hcp Pt (space group P63/mmc)
functional: GFN1-xTB (tight binding)
remark: doubtful: it relaxed to a cell whose proportions differ from the given one's by over 8%
ΔE vs. FCC: -31.21 meV per atom

bcc aluminium
functional: LDA
remark: doubtful: it includes the strain energy of another functional's geometry
ΔE vs. FCC: 110.2 meV per atom

body-centered cubic nickel
functional: EAM (force field)
ΔE vs. FCC: 67.29 meV per atom

Ag (space group Im-3m)
functional: r²SCAN
remark: doubtful
ΔE vs. FCC: 40.82 meV per atom

hcp elemental manganese
functional: GGA-PBEsol
ΔE vs. FCC: -33.03 meV per atom